According to r2SCAN+U and HSE06, Ba3Mn2RuO9 (space group R3m) has a high-frequency dielectric constant of 5.56, an ε_ionic of 19.4, an index of refraction (n) of 2.36, a Δn of 0.309, an optical reflectivity at photon energies below Eg of 0.164 and an αe of 28.9 Å³ per formula unit.
At the r2SCAN and r2SCAN+rVV10 level, the barium titanium antimonide Ba₄TiSb₄ (space group P4₂/nmc, No. 137) shows a high-frequency dielectric constant of 9.09, an ε_ionic of 7.70, an index of refraction (n) of 3.01, a Δn of 0.100, an optical reflectivity at photon energies below Eg of 0.252 and an αe of 63.0 Å³ per formula unit.
According to HSE06 hybrid DFT, GaAlSeS (space group P3m1, No. 156) has a high-frequency dielectric constant of 5.79, an index of refraction (n) of 2.41, a Δn of 0.340, an optical reflectivity at photon energies below Eg of 0.170 and an αe of 13.6 Å³ per formula unit.
According to r2SCAN+U and HSE06, RbMnCl₃·2H₂O (space group P-1, No. 2) (remark: has imaginary modes) has a high-frequency dielectric constant of 2.59, an index of refraction (n) of 1.61, a Δn of 0.078, an optical reflectivity at photon energies below Eg of 0.054, an αe of 14.8 Å³ per formula unit and a highest polar LO phonon frequency of 3659 cm-1.